Simulation summary

When interfacial Te occupying the Si site in the C54-TiSi2(311)/Si(111) contact (incorporated dose: 1.3x10^14 at/cm2) is calculated with DFT-r2SCAN (remark: an idealized interface; this method failed its lab check), the ΔSBH for electrons (doped − undoped) is -0.14 eV.
We ran r2SCAN+rVV10 with HSE06 band edges on the P4/nmm LiOH(001)/I4mm BaSrTi2O6(110) [perovskite (100)] interface and found that its hole barrier from LiOH into BaSrTi2O6 is -1.09 eV and its electron barrier from BaSrTi2O6 into LiOH is 1.79 eV.